First-principles data

[r2SCAN] zinc-blende AlAs (space group F-43m), vacancy of As next to interstitial H, charge -2, atom: As with 4 Al at 2.44 to 2.91 Å, 2.2 Å from the defect: Bader charge of As (ground state) = -1.86 e, change in the Bader charge of As (from the perfect crystal) = 0.13 e
[r2SCAN] cubic GaAs, As–As defect pair (As_Ga–As_Ga), charge state +2: Bader charge of As (one atom 1.1 Å from the defect's centre) = -0.31 e, Bader charge of As (mean over 2 atoms 2.3 Å from the defect's centre) = 0.10 e, Bader charge of As (mean over 4 atoms 3.3 Å from the defect's centre) = -0.46 e, Bader charge of Ga (one atom 3.3 Å from the defect's centre) = 0.65 e, Bader charge of Ga (one atom 3.5 Å from the defect's centre) = 0.67 e, Bader charge of As (mean over 2 atoms 4.5 Å from the defect's centre) = -0.48 e